Task: estimate the HSE06 result for Be₂P₄PbSi [I4̄, No. 82].
Answer: computed smallest direct gap 1.384 eV

Q: What does B3PW91 give for Cl₆InNa₂Sc [R3, No. 146] (in the unit cell of Na₂ScInBr₆)?
A: The computed smallest direct gap is 4.852 eV.

Q: What does HSE06 give for Al₃NP₂ [P6₃mc, No. 186]?
A: The computed smallest direct gap is 0.921 eV.

Task: estimate the SCAN0 result for AlO₄W [C2/m, No. 12] ([100], [010] shear strain component = +4.5%).
Answer: computed smallest direct gap 3.391 eV

Task: estimate the HSE06 result for AuBaP [I4₁md, No. 109] (remark: doubtful: the gap is so narrow that the bands may be crossed or inverted).
Answer: computed smallest direct gap 0.115 eV

Q: What does BEEF-vdW give for Cd₄O₃S [I4̄2m, No. 121] (at a pressure of 12 GPa) (remark: doubtful: the gap is so narrow that the bands may be crossed or inverted)?
A: The computed smallest direct gap is 0.112 eV.

Task: estimate the r2SCAN result for Li₂O₆SiTe [R3, No. 146].
Answer: computed smallest direct gap 4.596 eV

Q: What does DSH give for CaO₂ [Immm, No. 71] (-2.25% equibiaxial strain in (100))?
A: The computed smallest direct gap is 7.017 eV.

Q: What does r2SCANh give for ordered Hg₀.₂₅Zn₀.₇₅Se₀.₂₅Te₀.₇₅ [R3m, No. 160] (at a pressure of 1 GPa)?
A: The computed smallest direct gap is 0.817 eV.

Task: estimate the GW (G0W0 from HSE06) result for GaN₇Sc₆ [R3̄, No. 148].
Answer: computed smallest direct gap 2.710 eV

Q: What does HSE06 give for ordered Cd₀.₅Zn₀.₅Sn₀.₅Ge₀.₅O₂ [Pm, No. 6]?
A: The computed smallest direct gap is 2.109 eV.

Q: What does SCAN0 give for BrH phase III (at a pressure of 1.5 GPa)?
A: The computed smallest direct gap is 6.987 eV.